Calculated properties

Calculations on a neutral Ni vacancy in Y3Ni6Zn5 [Immm] with r²SCAN yield a vacancy-induced Δμ_tot of 0.00 μB.

With r²SCAN+rVV10, we obtain for the neutral iron vacancy in NdFeRu [Imma] (remark: 4f moments left out) a vacancy-induced Δμ_tot of -2.73 μB.

Calculations on the neutral iridium vacancy in Ti5Ir3 [P4/mmm] with r²SCAN yield a vacancy-induced Δμ_tot of 0.00 μB.

With r²SCAN, we obtain for a neutral Co vacancy in quaternary Heusler VFeCoAl [F-43m] a vacancy-induced Δμ_tot of 2.06 μB.